Calculated properties

With r²SCAN+rVV10, we obtain for the band of the bend of SiH bonded to three Si (2 modes per cell) at the reacting site before the step Cl* + H* → HCl(g) (at the two atoms of one dimer (Si-Cl and Si-H)) on otherwise bare Si(001)-2×1 (2.4 nm² supercell) an intensity-weighted average harmonic wavenumber of 620 cm⁻¹ and a harmonic wavenumber after deuteration (H → D) of 456 cm⁻¹.
Calculations on the band of the twist of CH2 bonded to C and Si (mixed with the rock of CH3 bonded to C; the higher in wavenumber of 2 such; one mode per cell) at the reacting site after the step O-H* + Si(nPr)(OMe)3 → O-Si(nPr)(OMe)2* + MeOH on alpha-cristobalite SiO<sub>2</sub> (101) surface carrying 4.9 × 10¹⁴ single silanols/cm² (1.6 nm² supercell) with PBEsol (remark: such values missed their lab check in r2SCAN+rVV10; the product may have lower forms) yield a harmonic normal-mode frequency of 1167 cm⁻¹.